Simulation summary

crystal & symmetry & method & result \\
\hline
tetragonal Mg$_5$InAl$_2$ & I4/mcm & DFT (r2SCAN) & interband imaginary permittivity ε″ at 0.5 eV 167; interband imaginary permittivity ε″ at 0.75 eV 105; interband imaginary permittivity ε″ at 1 eV 72; interband imaginary permittivity ε″ at 1.25 eV 48; interband imaginary permittivity ε″ at 1.5 eV 35; interband imaginary permittivity ε″ at 2 eV 19 \\
BaHCl & P4/nmm & r²SCAN shifted to the HSE06 gap & direct-transition absorption onset at α = 1 × 10⁴ cm⁻¹ 4.96 eV; calculated absorption onset energy minus bandgap 0.44 eV; direct-transition absorption onset at α = 10 × 10⁴ cm⁻¹ 5.88 eV; linear absorption coefficient (direct transitions, 589 nm) 0.00 per μm; ideal solar conversion efficiency of a 0.5 micron thick PV cell without phonon-assisted absorption 0.0 % \\
La2CoRuSi2 & P-4m2 & DFT (r2SCAN) & rigidity modulus 41.7 GPa; modulus of elasticity in tension 102 GPa; Poisson's ratio 0.22; density 6.59 g/cm³; bulk modulus B 49.1 GPa; A^U 2.6 \\
orthorhombic Mg$_3$Rh$_2$Au & Cmmm & DFT (r2SCAN) & calculated band gap with SOC 0.00 eV \\
tetragonal LaCu$_2$Zn$_9$ & I4$_1$/amd & DFT (r2SCAN) & 5d-projected local density of states at the Fermi level per eV per lanthanum atom 0.81; 4f-projected local density of states at the Fermi level per eV per lanthanum atom 0.075; 3d-projected local density of states at the Fermi level per eV per copper atom 0.066; 3d-projected local density of states at the Fermi level per eV per zinc atom 0.005 \\
hexagonal SnSeS & P6$_3$mc & r²SCAN + SOC & spin-splitting energy ΔE (VB) 0.00 meV; CB spin splitting 0.00 meV; k-linear conduction-band spin-splitting coefficient 0.14 eV Å \\
LiAcCl4 & I41/a & r²SCAN+rVV10 & V$_{zz}$(Li) 0.058 ×10²¹ V/m²; electric field gradient asymmetry η at the lithium nucleus 0.00; size of the Li NMR quadrupolar coupling C$_Q$ 0.057 MHz; highest Li NQR frequency 0.028 MHz; V$_{zz}$(Ac) -7.13 ×10²¹ V/m²; electric field gradient asymmetry η at the actinium nucleus 0.00 \\
monoclinic C$_{16}$H$_{10}$Cl$_2$N$_2$O$_4$ & P2$_1$/c & r²SCAN+rVV10 & calculated electronic band gap 1.15 eV \\
tetragonal Zr$_5$SnGe$_2$ & I4/mcm & DFT (r2SCAN) & real part of the dielectric constant at a wavelength of 633 nm 3.5; optical dielectric constant (imaginary part, 633 nm) 16 \\
triclinic C$_{12}$H$_{18}$Fe$_3$N$_4$O$_{18}$ & P-1 & r²SCAN+U+rVV10 shifted to the HSE06 gap & refractive index n for 589 nm light polarised at 14° to the c axis 1.24; real part of the refractive index at 589 nm with the electric field 16° off the a axis 1.55; index of refraction at 589 nm along a principal axis tilted 43° from b 1.90 \\
monoclinic La$_6$AgZn$_3$ & P2$_1$/m & DFT (r2SCAN) & D(E$_F$) 0.95 per eV per atom \\
monoclinic Fe$_2$Pd$_3$Pt$_4$ & C2/m & DFT (r2SCAN) & Fe atomic magnetic moment μ(Fe) 3.52 Bohr magnetons \\